According to PBEsol+DMFT, Mg3Mn3Se2Te4 (P3m1) has a largest lasting magnetic moment of any d shell in the paramagnetic regime of 4.787 μB and a largest instantaneous d-shell moment m_inst of 4.809 μB.
According to PBEsol+DMFT, Ti3Se4 (C2/m) (+3.6% shear strain between [010] and [001]) has a largest lasting magnetic moment of any d shell in the paramagnetic regime of 0.498 μB, a largest instantaneous d-shell moment m_inst of 1.601 μB and a quasiparticle mass enhancement of 1.393.
According to PBEsol+DMFT, C6H16I2N2Pd (C2/c, no. 15) (at p = 4 GPa) has a largest lasting magnetic moment of any d shell in the paramagnetic regime of 0.000 μB and a largest instantaneous d-shell moment m_inst of 0.802 μB.
According to PBEsol+DMFT, VNbWRu3 (P4mm, no. 99) (in the TaNbWRu3 lattice) has a largest lasting magnetic moment of any d shell in the paramagnetic regime of 0.200 μB, a largest instantaneous d-shell moment m_inst of 1.805 μB and a quasiparticle mass enhancement of 1.168.
According to PBEsol+DMFT, NbMo3Se5Te3 (P3m1, no. 156) has a largest lasting magnetic moment of any d shell in the paramagnetic regime of 0.281 μB, a largest instantaneous d-shell moment m_inst of 1.776 μB and a quasiparticle mass enhancement of 1.154.
According to PBEsol+DMFT, Hf4Ru5Zn (P4/mmm, no. 123) has a largest lasting magnetic moment of any d shell in the paramagnetic regime of 0.081 μB, a largest instantaneous d-shell moment m_inst of 1.450 μB and a quasiparticle mass enhancement of 1.103.
According to PBEsol+DMFT, VTe (Cmcm, no. 63) (in the VSe lattice) has a largest lasting magnetic moment of any d shell in the paramagnetic regime of 1.650 μB and a largest instantaneous d-shell moment m_inst of 2.410 μB.
According to PBEsol+DMFT, PtPd3Ni4 (I4/mmm, no. 139) has a largest lasting magnetic moment of any d shell in the paramagnetic regime of 0.485 μB, a largest instantaneous d-shell moment m_inst of 1.059 μB and a quasiparticle mass enhancement of 2.131.
According to PBEsol+DMFT, CrCo2Ge (P4/mmm, no. 123) has a largest lasting magnetic moment of any d shell in the paramagnetic regime of 2.938 μB and a largest instantaneous d-shell moment m_inst of 3.313 μB.
According to PBEsol+DMFT, IrCo4 (C2/m) (-2.4% uniaxial strain along [100]) has a largest lasting magnetic moment of any d shell in the paramagnetic regime of 0.596 μB, a largest instantaneous d-shell moment m_inst of 1.575 μB and a quasiparticle mass enhancement of 1.848.
According to PBEsol+DMFT, RhNiZnGa (F-43m) (+2.4% biaxial strain in the (110) plane) has a largest lasting magnetic moment of any d shell in the paramagnetic regime of 0.076 μB, a largest instantaneous d-shell moment m_inst of 1.105 μB and a quasiparticle mass enhancement of 1.222.
At the PBEsol+DMFT level, TiCl2 (Fmm2, no. 42) shows a largest lasting magnetic moment of any d shell in the paramagnetic regime of 0.000 μB and a largest instantaneous d-shell moment m_inst of 1.549 μB.
According to PBEsol+DMFT, MoFe4Au (F-43m) (-2% biaxial strain in the (001) plane) has a largest lasting magnetic moment of any d shell in the paramagnetic regime of 1.088 μB, a largest instantaneous d-shell moment m_inst of 2.035 μB and a quasiparticle mass enhancement of 2.586.
According to PBEsol+DMFT, FeCo4Pt (F-43m, no. 216) has a largest lasting magnetic moment of any d shell in the paramagnetic regime of 2.588 μB and a largest instantaneous d-shell moment m_inst of 2.817 μB.
At the PBEsol+DMFT level, PtRh5Al6 (Cmmm, no. 65) shows a largest lasting magnetic moment of any d shell in the paramagnetic regime of 0.071 μB, a largest instantaneous d-shell moment m_inst of 1.121 μB and a quasiparticle mass enhancement of 1.067.
At the PBEsol+DMFT level, Ta4Co7Ag (R-3m) (-2% uniaxial strain along [1-100]) shows a largest lasting magnetic moment of any d shell in the paramagnetic regime of 0.345 μB, a largest instantaneous d-shell moment m_inst of 1.508 μB and a quasiparticle mass enhancement of 1.419.
According to PBEsol+DMFT, CoRu2Au (P4/mmm, no. 123) has a largest lasting magnetic moment of any d shell in the paramagnetic regime of 0.580 μB, a largest instantaneous d-shell moment m_inst of 1.598 μB and a quasiparticle mass enhancement of 1.629.
At the PBEsol+DMFT level, Co4PtRh3 (R3m, no. 160) shows a largest lasting magnetic moment of any d shell in the paramagnetic regime of 1.080 μB, a largest instantaneous d-shell moment m_inst of 1.727 μB and a quasiparticle mass enhancement of 2.232.
According to PBEsol+DMFT, Y2Co4Si3P (P4mm, no. 99) has a largest lasting magnetic moment of any d shell in the paramagnetic regime of 0.306 μB, a largest instantaneous d-shell moment m_inst of 1.385 μB and a quasiparticle mass enhancement of 1.420.
At the PBEsol+DMFT level, Sc3RhGaAl2SnGe (Ima2) shows a largest lasting magnetic moment of any d shell in the paramagnetic regime of 0.034 μB, a largest instantaneous d-shell moment m_inst of 1.155 μB and a quasiparticle mass enhancement of 1.009.
At the PBEsol+DMFT level, Sr2TiRuO6 (P4/mmm, no. 123) (P4/mmm-ordered, unlike-pair fraction 33%) shows a largest lasting magnetic moment of any d shell in the paramagnetic regime of 0.855 μB, a largest instantaneous d-shell moment m_inst of 1.732 μB and a quasiparticle mass enhancement of 1.954.
According to PBEsol+DMFT, Nb4Zn (Fmmm, no. 69) has a largest lasting magnetic moment of any d shell in the paramagnetic regime of 0.107 μB, a largest instantaneous d-shell moment m_inst of 1.755 μB and a quasiparticle mass enhancement of 1.105.
According to PBEsol+DMFT, NbSn2SSe5 (P3m1, no. 156) (at p = 3 GPa) has a largest lasting magnetic moment of any d shell in the paramagnetic regime of 0.225 μB, a largest instantaneous d-shell moment m_inst of 1.718 μB and a quasiparticle mass enhancement of 1.168.
At the PBEsol+DMFT level, CrCo2Zn3 (Cmmm, no. 65) shows a largest lasting magnetic moment of any d shell in the paramagnetic regime of 3.333 μB and a largest instantaneous d-shell moment m_inst of 3.596 μB.